Simulation summary

According to r2SCAN+rVV10, RbHgPuSe3 (Cmcm) has a mean Bader basin volume (Rb) of 28.3 Å³, a mean Bader basin volume (Hg) of 24.2 Å³, a mean Bader basin volume (Pu) of 21.3 Å³ and a mean Bader basin volume (Se) of 35.5 Å³.

According to r2SCAN+rVV10, K₂Se₂ (No. 189) has a gap slope with pressure of -45.6 meV/GPa, a theoretical gap slope with log volume of 0.87 eV, a theoretical least direct gap slope with log volume of -0.48 eV and a hydrostatic bulk modulus of 19.1 GPa.